Calculated properties

According to ωB97M-V/SMD//B3LYP-D4, Si–O bond cleavage in Si(OSiH3)3-OH (a cluster model of SiO2) by F⁻ in aqueous solution (explicit solvation by 3 further H2O, 1 mol dm⁻³ etchant, by an associative mechanism) (remark: this method missed its lab check) has a Gibbs free energy of the intermediate (adduct) relative to the separated reactants at 25 °C of 23.6 kJ/mol and a free energy of the product complex with respect to the isolated reactants at 25 °C of 84.0 kJ/mol.
At the optB86b-vdW on r2SCAN geometries level, Mg(i) migration in hexagonal tantalum diboride [P6/mmm, #191] (remark: not checked against measurements) shows an activation energy for migration within the (001) plane of 3.08 eV, an Em (3D), upper bound of 3.39 eV, a formation energy of the highest transition state for Mg migration, referenced to bulk Mg of 12.54 eV, a true interstitial energy above the ground-state configuration on a host lattice site of 2.57 eV and a direct interstitial hopping barrier (no intermediate substitutional configuration) of 0.51 eV.